First-principles data

| Crystal | Space group | Case | Theory | Remark | Result |
|---|---|---|---|---|---|
| cubic RuSi | Pm-3m | S interstitial, most stable site, S next to 2 Si and 4 Ru, S taken from S2 gas | PBEsol on rescaled r2SCAN geometries | not checked against measurements; the small cell strains the interstitial, raising its energy | solution energy without ZPE correction 5.52 eV; ΔE_sol (with r2SCAN ZPE correction) 5.57 eV |
| surface vacancy V_Al on Al-terminated Al3Ta(001) (D0_22 structure) | - | ideal cut, lowest-energy termination | DFT (PBEsol) | the same calculation in r2SCAN missed its lab check on pure metals' adatoms; this ideal face wouldn't be stable in equilibrium | barrier height for migration 0.44 eV |
| the gas-phase reaction Ru(EtCp)Et(CO)2 + NH3 → Ru(EtCp)(NH2)(CO)2 + C2H6 | - | - | transition-state theory on CCSD(T)//PBE0-D3(BJ) | not checked against measurements; the barrier from the reactants' complex may be much higher | log10 of the rate per molecule in s⁻¹ at a co-reactant partial pressure of 100 Pa and 200 °C -24.7; log10 of the rate per molecule in s⁻¹ at a co-reactant partial pressure of 100 Pa and 300 °C -19.9; log10 of the rate per molecule in s⁻¹ at a co-reactant partial pressure of 100 Pa and 400 °C -16.5 |
| first transition state in the aqueous cleavage of the Si-Si bond of Si(OH)3-SiH3 (a cluster model of silicon) by F⁻ | - | no further explicit waters, etchant at 1 mol/L, associative path; at this point: Si-F forms | B3LYP-D4/C-PCM | - | length of the Si–Si bond to the leaving group 2.334 Å; absolute value of the imaginary frequency 84 cm⁻¹; Si-F distance (forming bond) 2.485 Å; ∠(incoming group···central atom–leaving group) 75 ° |
| SiO2/Al0.25Ga0.75N (polar faces) | - | Ga atom (bonded to 4 N at 1.92 to 1.95 Å; 1.4 Å into the Al0.25Ga0.75N from the interface at the N face (000-1) of Al0.25Ga0.75N) in a stack | r2SCAN ΔSCF on HSE06 geometries | atoms' shifts narrowly missed their lab check; one small model of the interface | ΔE_B(Ga 2p) referenced to the average line position inside the Al0.25Ga0.75N 0.32 eV |
| amorphous phase of In-Ga-Zn-O with 2:1:1 cation stoichiometry | - | O atom (bonded to 3 In and 1 Ga at 1.92 to 2.27 Å), defect-free, quenched sample 5 | HSE06 on r2SCAN geometries | such values missed their lab check; a learned potential made the glass | C_Q (e²qQ/h) of ¹⁷O 3.77 MHz |
| polar orthorhombic HfO2 (space group 29) with a cation-site Ti fraction of 18.8% | - | stress-free, one quasi-random Hf26Ti6O64 cell, single domain, axis 1 the long one and 3 along the polarization as counted from fluorite | r2SCAN+rVV10 | not checked against measurements | e31 -3.69 C/m2; e32 -2.45 C/m2; e15 -0.79 C/m2; e24 0.70 C/m2 |
| aminated monoclinic HfO2(001) (bridging NH2: 3.8 nm⁻², bridging OH: 3.8 nm⁻²) | - | Si atom (in C3H9Si; bonded to 3 C, and to N of the surface) of the adsorbed product of the step N-H* + SiMe3(NMe2) → N-SiMe3* + HNMe2, coverage 0.95 per nm² | r2SCAN+rVV10 | the surface is metastable, as it has a lower form; the product may have lower forms | silicon–carbon bond length 1.87 Å; r(Si_ads–N_surf) 1.75 Å; z − z(top heavy atom of the adsorbate-free surface) 1.7 Å |
| perovskite cell of 4 SrTiO3 units with 1 of its strontium atoms replaced by magnesium | - | stress-free, space group Pm, pseudocubic axes a ≤ b ≤ c | r2SCAN+rVV10 | not checked against measurements; the cell is polar, so this may be a frozen ferroelectric's response; omits the quantum motion that keeps real SrTiO3 non-polar; includes local shifts around the defects | ionic polarisation using formal charges 44.1 μC cm⁻² |
| intrinsic stacking fault on (1 1 1) with displacement vector 1/6[1 1 -2] in fcc Ir | - | - | PBEsol + spin-orbit coupling + Landauer transport | the same calculation in r2SCAN missed its lab check | Sharvin-corrected specific resistance 0.203 fΩ m²; average electron reflection coefficient 27.0 %; area-normalized Landauer conductance 1.325 ×10¹⁵ S/m² |
| gaseous HCOCl⁺ | - | doublet, cation of: formyl chloride | ωB97X-D3(BJ) | - | harmonic frequency 1 of 6 (lowest to highest) 317 cm⁻¹; harmonic frequency 2 of 6 (lowest to highest) 863 cm⁻¹; harmonic frequency 3 of 6 (lowest to highest) 914 cm⁻¹; harmonic frequency 4 of 6 (lowest to highest) 1164 cm⁻¹; harmonic frequency 5 of 6 (lowest to highest) 1490 cm⁻¹; harmonic frequency 6 of 6 (lowest to highest) 2966 cm⁻¹ |
| Mo(110), with half a layer of O in threefold hollows (2×1) | - | N atom (bonded to 2 N, and to 2 Mo of the surface) of intact adsorbed benzotriazole, coverage 0.89 per nm² | r2SCAN ΔSCF on r2SCAN+rVV10 geometries | its lab check passed, but had no case like this | N 1s BE (vs. E_F, one-point calibration to experiment) 400.02 eV |
| fluorinated (110) surface of rutile SnO2 bearing 9.3 F atoms per nm² | - | reaction Sn* + 4 F* + 4 CH4(g) → Sn vacancy + Sn(CH3)4(g) + 4 HF(g) at a top Sn atom (originally bonded to 5 O and 1 F), 1.29 nm² cell | ωB97M-V//r2SCAN+rVV10 | r2SCAN+rVV10 missed its lab check on which materials etch; sensitive to the slab's thickness; the last uptake includes an O atom's return to its site | overall energy of reaction per atom etched 8.91 eV |
| interstitial-C-containing asymmetric Σ27 GB in bcc W, planes (1 -4 1)/(-11 -4 5), misorientation angle 35.4° | - | site ranked 3 of 77 from the most stable by a learned potential, 0.78 solute atoms per nm² | DFT (r2SCAN) | not checked against measurements; the solute changed the boundary's structure | segregation energy vs. lowest-energy bulk site in W (E_seg < 0: bound) -2.79 eV |
| Co diffusion along the Σ9 (221)[1-10] symmetric tilt grain boundary in fcc Cu | - | - | DFT (r2SCAN) | this method missed its lab check | energy of the segregated solute minus that at its most stable site in bulk Cu 0.00 eV |
| gaseous SeS2 | - | name: selenium disulfide | PBE0-D3(BJ)//ωB97X-D3(BJ) | - | vertical ionization energy 9.47 eV |
| Cl_i in a-In-Ga-Zn-O (In:Ga:Zn = 1:3:6) | - | at a site where it rests at charge -1 as a chloride ion, with Cl bonded to In at 2.46 Å, Zn at 2.50 Å, Zn at 2.53 Å, Zn at 2.73 Å, Fermi level at the conduction band minimum, against ½Cl2 | HISS | a learned potential made the glass; not checked against measurements; one site in one model | charged-state formation energy (q = -1) -2.00 eV |
| gaseous SiF2(NEt2)⁻ | - | singlet, anion of: (diethylamido)difluorosilicon | ωB97X-D3(BJ) | - | net Hirshfeld charge on the Si atom -0.03 e; Hirshfeld net atomic charge on each fluorine -0.30 e; diethylamido (NEt2) Hirshfeld group charge -0.37 e |
| cleavage of the Mn(CO)–Br bond in gas-phase MnBr(CO) | - | - | PBE0-D3(BJ)//ωB97X-D3(BJ) | not checked against measurements; a ligand is only loosely held, with no true bond | dissociation energy at 0 K 3.91 eV |
| reaction [Fe(H2O)6]³⁺ + C2H4NO2⁻ ⇌ [Fe(C2H5NO2)(OH)(H2O)4]²⁺ + H2O in aqueous solution | - | ligand, in any protonation state: glycinate | ωB97M-V/SMD//B3LYP-D4 with no outer waters | this method missed its lab check; the method's mean absolute error on like measurements is 8.1 log units | base-10 logarithm of the binding constant K at 25 °C 24.3; standard molar Gibbs energy of reaction at 25 °C -138.5 kJ/mol |
| sublimation 1/2 Cu2(C10H21N2O)2(s) → CuC10H21N2O(g) (C10H21N2O has SMILES CC(C)N=C([N-]C(C)C)OC(C)C) | - | molecular crystal, space group P21/c, 4 formula units per primitive cell, an ordered model of a disordered crystal | r2SCAN-D4//rev-vdW-DF2 | the same calculation in rev-vdW-DF2 missed its lab check on differences between like compounds | static sublimation energy without vibrational contributions 313.6 kJ/mol; heat of sublimation at 298 K (approximated as static energy − 2RT) 308.7 kJ/mol |
| aqueous cleavage of the Al-O bond of Al(OH)2(H2O)-OSi(OH)3 (a cluster model of a silicate of Al) by HO2⁻ (keeping its O-O bond) | - | 3 further explicit waters, etchant at 1 mol/L, a path on which the metal first binds the new group | ωB97M-V/SMD//B3LYP-D4 | this method missed its lab check; includes the metal's uptake of water; the metal may hold too few waters; forms with a further bridge, which can be much lower, were left out | ΔG of the reactant complex vs. separated reactants (25 °C) -68.9 kJ/mol; G(TS1) − ΣG(isolated reactants) at 25 °C (Al–O bond formation and 2 H transfers) -7.4 kJ/mol; Gibbs energy change at 25 °C from the separated reactants to the first intermediate (bond uncleaved, metal bearing a new group other than water) -61.8 kJ/mol; Gibbs energy ΔG at 25 °C of transition state 2 (2 hydrogen transfers) referenced to infinitely separated reactants 1.7 kJ/mol; ΔG(separated reactants → Int2) at 25 °C, with the bond still intact and a new ligand other than water on the metal -18.2 kJ/mol; Gibbs free energy of TS3 (Al-O bond cleavage) relative to the separated reactants at 25 °C -14.6 kJ/mol |
| acetylacetone (enol) adsorbed on dried amorphous SiO2, with strained, exposed Si and 1.4 free OH per nm² | - | coverage 0.69 per nm², intact | ωB97M-V//r2SCAN+rVV10 | the same calculation in r2SCAN+rVV10 missed its lab check; one small patch, and a learned potential made the glass; the surface is metastable, as it has a lower form; at best metastable, as a reacted form is lower in r2SCAN+rVV10 | adsorption energy, defined as E(adsorbate/surface) − E(surface) − E(free adsorbate) -1.81 eV |
| gaseous bis(1-dimethylamino-2-propoxo)nickel (Ni(dmap)2) | - | C atom (bonded to H, O and 2 C; one of 2 alike), isolated molecule | r2SCAN+rVV10 | - | carbon–hydrogen bond length 1.11 Å; carbon–oxygen bond length 1.39 Å; carbon–carbon bond length 1.52 Å |